First-principles data

[RPBE ΔSCF on r2SCAN+rVV10 geometries] Ru(0001)-(2×2) with 0.25 ML of O in hcp sites, surface Ru atom (bonded to H, O and 9 Ru; 1.1 Å below the adsorbate-free surface's top heavy atom) beside the adsorbed product of the step MeOH → OMe* + H* (MeOH dissociates at a bond to H), adsorbed at a surface density of 0.99 × 10¹⁴ per cm² (remark: the product may have lower forms): Ru 3d5/2 core-level binding energy relative to EF (calibrated against one experimental peak) = 279.99 eV, EB(Ru 3d5/2) − EB(substrate Ru 3d5/2) = 0.00 eV
[HSE06] P on Si's site with added H near the interface of Si4O5N2 on Si(001), 7.7 Å into the Si from interface 1 (remark: one site in one model; its depth differs with its charge; this method missed its lab check): isotropic 29Si hyperfine parameter at the most spin-polarized atom in charge state +1 = -223.4 MHz
[ωB97M-V//ωB97X-D3(BJ)] gas-phase dissociative ionization e⁻ + InH2(SMe) → InH2 + SMe⁺ (rearranged) + 2 e⁻ (remark: not checked against measurements): thermochemical onset at 0 K = 10.96 eV
[r2SCAN] H_i in a-In-Sn-Zn-O (In:Sn:Zn = 4:1:1), EF = E_CBM, μ = ½E(H2) (remark: a learned potential made the glass; not checked against measurements; some of its traps are shallow in r2SCAN, and may ionise in a larger cell): std. dev. of formation energy over sites, q = -1 = 0.53 eV
[BEEF-vdW on rev-vdW-DF2 geometries] bare θ-TaN(0001), ending in Ta, ordered monolayer of the carboxylic acid C13H26O2 (R-COOH → RCOO* + ½ H2, R = dodecyl), areal density 3.84 nm⁻², 2-molecule supercell (remark: not checked against measurements): Φ_bare = 5.25 eV
[PBEsol ΔSCF on HSE06+D3(BJ) geometries] a-HfO2-coated WSe2 monolayer, added F atom (bonded to 3 W at 2.17 to 2.22 Å; 2.3 Å into the monolayer WSe2 from the interface) at a Se vacancy with added 2 F (charge 0; 1.3 Å into the monolayer WSe2 from the interface) in a stack (remark: atoms' shifts narrowly missed their lab check; one small model of the interface): F 1s core binding energy relative to EV of monolayer WSe2, with one-line calibration to experiment = 685.86 eV
[PBEsol ΔSCF on r2SCAN+rVV10 geometries] hydroxyl-terminated hexagonal La2O3(0001) with a surface OH density of 10.0 nm⁻², Mo atom (bonded to 2 O and 2 Cl, and to 2 O of the surface) of intact adsorbed MoO2Cl2, adsorbed at a surface density of 0.83 × 10¹⁴ per cm² (remark: not checked against measurements; one of several forms of this termination; the surface is metastable, as it has a lower form; partly dissociated, with a bond stretched by over 18%; a bond of the surface opens; a little less sure, as it converged slowly; less sure for a transition metal in a compound): Mo 3d5/2 core-level shift relative to Mo bonded to 2 O and 2 Cl in gas-phase MoO2Cl2 = -3.71 eV
[DD-r2SCAN] 4H-carborundum, pair made of sulfur replacing carbon and the carbon self-interstitial, C(h) site, total magnetization 1 μ_B (q = +1) and 0 μ_B (q = 0), metastable structure at q = +1 (remark: it has rearranged away from the named sites): mass-weighted atomic displacement between the relaxed +1 and 0 charge states = 4.43 amu^½ Å, ΔR_max between charge states +1 and 0 = 0.65 Å
[rev-vdW-DF2] the reaction hfac* + NH3* → Hhfac* + NH2* on Ir(100), Hhfac: hexafluoroacetylacetone (enol), hfac: hexafluoroacetylacetonate: breaking N-H bond distance at the TS = 2.31 Å, r(O···H) of the newly forming bond in the transition structure = 0.99 Å, imaginary frequency of the transition state (magnitude, rigid slab) = 214 cm-1, net atomic Bader charges summed over the adsorbate in the transition state = -0.92 e, ZPE(TS) − ZPE(reactant state) = -0.05 eV
[r2SCAN] O_i in a-In-Ga-Zn-O (In:Ga:Zn = 2:1:3), site mean, EF set to the CBM, μ = ½E(O2) (remark: a learned potential made the glass; not checked against measurements, and a related check on crystals missed): energy required to form the defect in charge state -2 = -0.62 eV
[PBEsol] Ge segregated at the Σ5 (210)[001] symmetric tilt grain boundary in fcc Rh, solute coverage of one atom per 0.81 nm² (remark: only its sign in r2SCAN was checked against measurements): Rice-Wang change in work of separation per solute atom, solute left in its as-cleaved position (negative if embrittling) = -0.85 eV
[transition-state theory on ωB97M-V//r2SCAN+rVV10] clean GaN(0001) surface with gallium adatoms in a (2×2) arrangement, reaction B(C2H5)3(g) → B(C2H5)2* + C2H5* (dissociative adsorption; B(C2H5)2 goes to the Ga adatom and C2H5 to the Ga rest atom) at an adatom and the nearest rest atom (bare Ga and bare Ga), cell cross-section 1.05 nm² parallel to the surface (remark: r2SCAN+rVV10 missed its lab check on barriers): log k (base 10, s⁻¹) referenced to the adsorbed state, T = 700 °C = 9.3, log k (base 10, s⁻¹) referenced to the adsorbed state, T = 900 °C = 10.0, log k (base 10, s⁻¹) referenced to the adsorbed state, T = 1100 °C = 10.5
[r2SCAN] H solute at the Σ9(114)[1-10] STGB in fcc Cu, solute coverage of one atom per 1.08 nm² (remark: not checked against measurements): free surface segregation energy E_seg (bulk Cu interstitial reference, most stable site on either fracture surface, exothermic negative) = -0.77 eV
[rev-vdW-DF2] hydroxylated α-Al2O3(0001), with 15.3 bridging OH per nm², band of the O-H stretch of hydrogen-bonded OH bonded to two Al (the higher in wavenumber of 2 such; one mode per cell) at the reacting site after the step O-SiMe3* + AlMe3 → O-AlMe2* + SiMe4 (earlier: SiMe3(NMe2) binds at O-H and loses NMe2 as HNMe2), 1.4 nm² cell (remark: the product may have lower forms): average interatomic distance in the bonds that stretch = 0.969 Å
[harmonic transition-state theory on RPBE//rev-vdW-DF2] MoOF4* → MoF4* + O* on Mo(110) precovered with 10.7 O/nm², 1.12 nm² of surface per periodic cell (remark: the layer has a lower arrangement that the search missed; the layer rearranges into a higher form than its reference, and a lower one may exist; may be too fast, as any rise to the separated fragments isn't counted): base-10 logarithm of the reaction probability per incident gas molecule at 300 °C, if not blocked by the layer = -16.4
[r2SCAN] a-SiO2 with 1.4 free OH/nm², recoil ejection of Si(OH) from the surface, T = 0 K, supercell area 1.45 nm², outward normal recoil of the whole Si(OH) species, with its Si atom 1.05 Å deeper than the topmost atom and 3 Si–O bonds to the surface (remark: a learned potential made the glass): pre-kick mean Si-O bond length to the surface = 1.65 Å, r(Si–O) within the group, before the kick = 1.62 Å, r(O–H) within the group, before the kick = 0.96 Å, pre-recoil total Bader charge of the fragment = 2.42 e, net Bader charge of the kicked silicon atom prior to recoil = 3.21 e, mean Bader charge on the bonded O neighbors before the kick = -1.62 e
[HSE06] monoclinic hafnium(IV) oxide (P2_1/c, monoclinic), pair made of carbon replacing oxygen and indium replacing hafnium, ground-state structure at each charge state q (remark: the pair may not be bound; not checked against measurements): change in defect formation energy at -1.5% volumetric strain under hydrostatic deformation, charge state -3, Fermi level at the VBM = 317 meV, change in defect formation energy at +1.5% volumetric strain under hydrostatic deformation, charge state -3, Fermi level at the VBM = -263 meV, formation energy at -2% (001) biaxial strain relative to the unstrained crystal, charge state -3, Fermi level at the valence band maximum = 605 meV, formation energy at +2% (001) biaxial strain relative to the unstrained crystal, charge state -3, Fermi level at the valence band maximum = -525 meV, change in defect formation energy at -1% strain under uniaxial stress along [100], charge state -3, Fermi level at the VBM = 213 meV, change in defect formation energy at +1% strain under uniaxial stress along [100], charge state -3, Fermi level at the VBM = -208 meV
[G0W0@ωB97X-D3(BJ)//ωB97X-D3(BJ)] gaseous SnF4(SMe2), name: (dimethyl sulfide)tetrafluorotin (remark: not checked against measurements): vertical ionization energy from occupied level 14 (counted from the HOMO, degenerate levels as one) = 18.4 eV, vertical ionization energy from occupied level 15 (counted from the HOMO, degenerate levels as one) = 21.4 eV, vertical ionization energy from occupied level 16 (counted from the HOMO, degenerate levels as one) = 24.3 eV, vertical ionization energy from occupied level 17 (counted from the HOMO, degenerate levels as one) = 26.8 eV, vertical ionization energy from occupied level 18 (counted from the HOMO, degenerate levels as one) = 35.4 eV, vertical ionization energy from occupied level 19 (counted from the HOMO, degenerate levels as one) = 36.0 eV
[harmonic transition-state theory on RPBE//rev-vdW-DF2] CHCNH2(ads) → CHCNH(ads) + H(ads) on CoSi2(110) with mixed Co/Si termination: lg(k_fwd/s⁻¹) at 200 °C = -1.3, lg(k_fwd/s⁻¹) at 300 °C = 1.1, lg(k_fwd/s⁻¹) at 400 °C = 2.8, log10 of the reverse reaction rate per site in s⁻¹ at unit coverages and 300 °C = 4.8, log10 γ at 300 °C, γ = reaction probability per gas-surface collision = -0.1
[r2SCAN+rVV10] polar o-HfO2 with 6.25% of the cations replaced by La and 1.56% of the O sites left vacant as compensation, film orientation (001), 0% biaxial strain, Hf30La2O63 simulation cell, one quasi-random structure: cell volume divided by the number of cation sites = 33.78 Å3, average polar anion displacement relative to the fluorite structure = 0.277 Å, in-plane film stress, averaged over the two in-plane directions (tensile > 0) = 0.0 GPa
[r2SCAN on HSE06 geometries] monoclinic zirconium(IV) oxide (P2_1/c, monoclinic), pair made of fluorine replacing oxygen and yttrium replacing zirconium, charge -1, spin 1/2, on the O site with 3 Zr at a mean 2.09 Å, about C1 symmetry, nucleus: Zr with 7 O at 2.05 to 2.30 Å, 3.31 Å from the atom with the most spin (remark: hardly checked against measurements for such a metal; much of the isotropic part may be the PAW potential's error; the isotropic part is numerically unsure by about 3 MHz; the orbital term is left out, and may be large; the isotropic part lacks core polarization; in a test radical the isotropic part was over 25% off the all-electron value): ⁹¹Zr isotropic hyperfine coupling constant = 11.8 MHz
[r2SCAN] WC (P-6m2), F migration by the interstitial mechanism, on the way F takes a site of C and pushes that atom out (remark: not checked against measurements; a lower path may have been missed): classical energy barrier to three-dimensional migration (no ZPE) = 3.65 eV, zero-point-corrected energy barrier to three-dimensional migration = 3.60 eV
[B3LYP-D4/C-PCM] fifth transition state in the aqueous oxidation of the Ge-Si bond of Ge(SiH3)2(OH)-SiH3 (a cluster model of SiGe) by H2O2 with F⁻, 3 further explicit waters, etchant at 1 mol/L, its parts already together, multistep oxidation; at this point: Ge-O forms, O-O breaks and 3 H transfers: distance between the central Ge and the leaving Si = 2.901 Å, imaginary frequency (absolute value) = 156 cm-1, incipient Ge–O bond length = 2.622 Å, attack angle relative to the bond to the leaving group = 36 deg
[PBEsol on r2SCAN geometries] zirconium (Zr) (P6_3/mmc, hexagonal), gold diffusion by exchange with a vacancy, Zr-site substitutional–vacancy pair, vacancy also on the Zr site (remark: the same calculation in r2SCAN missed its lab check on differences between solutes): Ea for diffusion, equilibrium cv = 3.00 eV, Q at fixed vacancy concentration = 0.82 eV